{"formula": "Ga2Al2GeO8", "sg": "C2/m", "xc": "DFT (PBEsol)", "formation energy from the elements [eV per atom]": -2.4}
{"formula": "SnGeN2", "sg": "Ima2", "case": "(010) surface, 3.8 Å thin film", "xc": "DFT (r2SCAN)", "⟨dNN⟩ [Å]": 1.862, "film thickness t from the outermost nuclear positions [Å]": 2.254, "closest atom–atom distance [Å]": 1.725}